We ran DFT (r2SCAN) on SnGe$_{5}$Si in P$\bar{1}$ and found that its density is 5.06 g/cm³, its energy above competing phases is 31 meV/atom and its cohesive energy is 3.87 eV/atom.